First-principles data

| Crystal | Symmetry | Theory | Average frequency weighted by the Ca partial VDOS [cm⁻¹] | Average frequency weighted by the Sc partial VDOS [cm⁻¹] | Average frequency weighted by the Al partial VDOS [cm⁻¹] | Average frequency weighted by the Si partial VDOS [cm⁻¹] | Average frequency weighted by the O partial VDOS [cm⁻¹] |
|---|---|---|---|---|---|---|---|
| CaScAlSiO6 | P2_1/c, #14 | r²SCAN | 206 | 301 | 484 | 587 | 486 |